| Crystal | Case | Method | Remark | Result |
|---|---|---|---|---|
| polar orthorhombic ZrO2 (space group Pca2_1) with 6.25% of the cations replaced by In and 6.25% by Nb | stress-free, one quasi-random Zr28In2Nb2O64 cell | DFT-r2SCAN | not checked against measurements | average high-frequency dielectric constant ε∞ 5.10 |
| splitting of an adsorbed C2H2 molecule into 2 CH adspecies on Mo(110) | - | optB88-vdW//rev-vdW-DF2 | not checked against measurements | reaction energy relative to isolated adsorbed species, without coadsorbate interactions -0.04 eV |
| gas-phase bond cleavage in MoOBr⁻ yielding MoBr + O⁻ | - | ωB97M-V//ωB97X-D3(BJ) | not checked against measurements; unsure, as CCSD(T) disagrees; a ground state's spin is unsure | D(0 K) 6.08 eV |
| wurtzite Al0.67Sc0.33N with substitutional Be on 6.25% of cations, charge-compensated by N vacancies on 2.08% of the N sublattice | stress-free, one quasi-random Al29Sc16Be3N47 cell | r²SCAN+rVV10 | not checked against measurements | a-axis lattice parameter 3.253 angstrom; c-axis length 4.981 angstrom |
| one Zn atom replacing one Si atom 3.2 Å under the Si-terminated (110) face of Mo3Si | - | RPBE on rescaled rev-vdW-DF2 geometries | the same calculation in rev-vdW-DF2 missed its lab check on pure metals | substitutional energy of Zn at the Si site (μ_Zn and μ_Si from the pure solids) 1.16 eV |
| bare Cu(111) | reaction Hf(NMe2)4 → Hf(NMe2)3* + NMe2* (Hf(NMe2)4 = tetrakis(dimethylamido)hafnium) at a full inhibitor layer of benzotriazole (bound by benzotriazole → C6H4N3* + ½ H2; 4.7 per nm²), 1.48 nm² cell, gas at 10 Pa | transition-state theory on rev-vdW-DF2//r²SCAN+rVV10 | not checked against measurements; a surface atom is drawn up, over an unknown barrier; from a constrained structure, not a true saddle; the final products' energy is unknown; with estimated vibrations | log10 of the site-normalized net reaction rate in s⁻¹ at 150 °C, with competing channels neglected -42.4; log10 of the site-normalized net reaction rate in s⁻¹ at 250 °C, with competing channels neglected -35.4; log10 of the site-normalized net reaction rate in s⁻¹ at 350 °C, with competing channels neglected -30.5 |
| asymmetric 52.2° grain boundary (5 -11 3)/(-5 -9 7) (Σ31) in CsCl-type RuAl | - | r²SCAN + Landauer transport | this method missed its lab check on pure metals' clean boundaries; a lower structure may exist; without spin, though a magnetic state lies lower | resistance-area product 1.68 fΩ m²; average electron reflection coefficient, incident from the (5 -11 3) grain 69.1 %; average electron reflection coefficient, incident from the (-5 -9 7) grain 69.9 %; Landauer G/A 0.4141 ×10¹⁵ S/m² |
| elementary step Al(CH3)3* + RhCl(CO)2* → Al(CH3)3Cl* + Rh(CO)2* on Al/Rh-terminated RhAl(110) | - | harmonic transition-state theory on optB88-vdW//rev-vdW-DF2 | the same calculation in rev-vdW-DF2 missed its lab check on barriers; a pose with a barely broken bond is lower | log10(k_rev/s⁻¹) at 300 °C, per site at unit coverages 8.6 |
| gaseous Zn(nPr) | name: propylzinc | r²SCAN-D4//ωB97X-D3(BJ) | not checked against measurements | vertical IP 7.09 eV; AIE 6.94 eV; vertical electron affinity (VEA) 0.60 eV; adiabatic electron affinity (AEA) 0.74 eV; VDE of the anion 0.79 eV |
| amorphous indium gallium zinc oxide with an atomic ratio of In:Ga:Zn = 10:1:1 | O atom (neighbours Zn at 1.99 Å (which has 4 O), In at 2.17 Å (5 O), In at 2.28 Å (6 O), In at 2.38 Å (6 O); 2.6 Å from the defect) at an O vacancy (charge +2; the missing O was bonded to 3 In; nearest metals In at 2.4 Å, In at 2.6 Å, In at 2.9 Å, In at 2.9 Å and Zn at 3.2 Å) | r²SCAN with half a core hole | such values missed their lab check; a learned potential made the glass | defect-induced shift of the same atom's O K-edge onset -0.26 eV; O K-edge absorption centroid shift relative to the same atom without the defect -0.57 eV |
| Sc in place of Hf at the 180° domain wall on (010) in polar orthorhombic (Pca21) HfO2 | with the tetragonal pattern reversed and the polar layers in register, which is locally Pbca, charge -1, defect at (0, 0, 0) of the non-polar parent's cell, one defect per 53 Å² of wall | r²SCAN on r²SCAN+rVV10 geometries | not checked against measurements; uncorrected for its images' field, which can attract the wall | binding energy of the defect to the domain wall, positive for attraction 0.020 eV; unsigned energy difference of the defect between the two domains 0.000 eV |
| Si3N4(0001) (β phase, clean surface) | band of the antisymmetric C-H stretch of CH2 bonded to C and N (one mode per cell) at the reacting site after the step Hf(NEtMe)4 → Hf(NEtMe)3* + NEtMe*, 1.5 nm² cell | DFT-PBEsol | not checked against measurements; the product may have lower forms | IIR per cell (E ⊥ surface) 15 km/mol |
| monoclinic zirconium dioxide | S_O defect, on the O site with 3 Zr neighbours at a mean 2.09 Å, net spin 0 μB at charge +6 and 1 μB at charge +5, in a metastable form at charge +6 | DFT-r2SCAN | it has rearranged away from the named sites; one charge is never the lowest (negative U); an unsure charge correction; such values missed their lab check | structural relaxation energy of the q = +5 state from the atomic positions of the q = +6 state 2.26 eV |
| wurtzite AlN with Mg on 16.7% of the cation sites and Hf on 16.7% of the cation sites | (0001) film at -2% biaxial strain, one quasi-random Al32Mg8Hf8N48 cell | DFT-r2SCAN | the same calculation in r2SCAN+rVV10 missed its lab check | electromechanical coupling coefficient k_t² 9.3 % |
| Sr-doped polar orthorhombic ZrO2 (Pca2₁) with Sr on 3.12% of cation sites and charge-compensating vacancies on 1.56% of O sites | (001) film at +3% biaxial strain, one quasi-random Zr31SrO63 cell, single domain, axis 1 the long one and 3 along the polarization as counted from fluorite | DFT (LDA) | not checked against measurements | piezoelectric modulus d33,f of a laterally clamped film along the surface normal -8.32 pm/V |
| gas-phase reaction [Lu(NMe2)3]2 → 2 Lu(NMe2)3 | - | PBE0-D3(BJ) | not checked against measurements | dissociation enthalpy ΔH at 298 K 271.6 kJ/mol; ΔS_rxn at 298 K and 1 bar 198 J/(mol K) |
| (0001)-oriented wurtzite ZnO with a hydroxyl-terminated surface carrying 5.6 bridged OH groups/nm² | reaction O-H* + SiMe3(NMe2) → O-SiMe3* + HNMe2 (SiMe3(NMe2) = (dimethylamino)trimethylsilane), 1.08 nm² cell, gas at 10 Pa | transition-state theory on optB88-vdW//r²SCAN+rVV10 | r2SCAN+rVV10 missed its lab check on sticking probabilities; a lower path may exist; includes a rearrangement of the surface; the polar slab has an unscreened field; with estimated vibrations | log10 of the site-normalized net reaction rate in s⁻¹ at 150 °C, with competing channels neglected -3.5; log10 of the site-normalized net reaction rate in s⁻¹ at 250 °C, with competing channels neglected -3.4; log10 of the site-normalized net reaction rate in s⁻¹ at 350 °C, with competing channels neglected -3.4; log10 of the site-normalized net reaction rate in s⁻¹ at 450 °C, with competing channels neglected -3.4 |
| amorphous Al2O3 with 7.2×10¹⁴ OH/cm² | reaction OH* + benzotriazole → C6H4N3* + H2O, 1.11 nm² cell | ωB97M-V//r²SCAN+rVV10 | r2SCAN+rVV10 missed its lab check on barriers; a higher saddle may lie on the way; includes a surface proton's move; one patch of a glass that a learned potential made; other bonds change too; the slab has a lower form | activation energy Ea referenced to the adsorbed state 0.57 eV |
| clean W(110) | (diisopropylamino)silane adsorbed on a full inhibitor layer of aniline (bound by aniline → C6H6N* + ½ H2; 2.0 per nm²), 1.48 nm² cell, gas at 10 Pa | transition-state theory on rev-vdW-DF2//r²SCAN+rVV10 | not checked against measurements; with estimated vibrations | log10 of the equilibrium site occupancy (fraction of sites) by the intact molecule at 250 °C, neglecting reactions 0.0 |
| isolated neutral Tc–Sb atom pair | lowest electronic state found, head-on collision, by centre-of-mass energy | scalar-relativistic MP2 | not checked against measurements; less sure, as one determinant describes the pair poorly | internuclear separation at closest approach for E = 30 eV 1.501 angstrom |
| reaction Ir(MeCp)(cod)(g) + 14 NH3(g) → Ir(s) + 14 HCN(g) + 47/2 H2(g) | cod: 1,5-cyclooctadiene | r²SCAN+rVV10//rev-vdW-DF2 | this method missed its lab check, putting depositions too far uphill | electronic reaction energy ΔEr 33.61 eV; ΔG at 200 °C with each gas at 1 bar 13.51 eV; ΔG at 300 °C with each gas at 1 bar 10.45 eV; ΔG at 400 °C with each gas at 1 bar 7.34 eV |
| antipolar orthorhombic (Pbca) Hf0.5Zr0.5O2 with Co on 9.38% of the cation sites and compensating vacancies on 4.69% of the O sites | stress-free, one quasi-random Zr15Hf14Co3O61 cell | HSE06 on r²SCAN+rVV10 geometries | not checked against measurements | ΔE vs. Pca2_1 -10.8 meV per formula unit |
| unsupported 5-cation-layer Hf0.5Zr0.5O2 (101) slab cleaved from the tetragonal P42/nmc phase | indexed on a 3.6 × 3.6 × 5.2 Å cell, Hf and Zr in alternate planes, with 4 HF taken up on each face per 45 Å² cell | r²SCAN on r²SCAN+rVV10 geometries | not checked against measurements; it may have no barrier to the lower form; only metastable | surface formation energy (mean of both faces, relative to the crystal and free HF at 0 K) -1.02 J m⁻²; formation energy relative to monoclinic P21/c bulk and gas-phase HF at 0 K -173.5 meV per cation; ΔE per adsorbed HF with respect to the clean film (negative when adsorption is favored) -1.617 eV |
| gas-phase insertion reaction of SiF2 with MoO2Br2 giving MoO2(SiBrF2)Br | - | transition-state theory with Eckart tunneling on ωB97M-V//ωB97X-D3(BJ) | this method missed its lab check on rates; a lower saddle may exist; part of the path wasn't followed, so the barrier may be higher; may be far slower at low pressure | common logarithm of the high-pressure limiting rate coefficient in cm³ molecule⁻¹ s⁻¹ at 100 °C -15.4; common logarithm of the high-pressure limiting rate coefficient in cm³ molecule⁻¹ s⁻¹ at 200 °C -15.2; common logarithm of the high-pressure limiting rate coefficient in cm³ molecule⁻¹ s⁻¹ at 300 °C -15.1; common logarithm of the high-pressure limiting rate coefficient in cm³ molecule⁻¹ s⁻¹ at 400 °C -14.9 |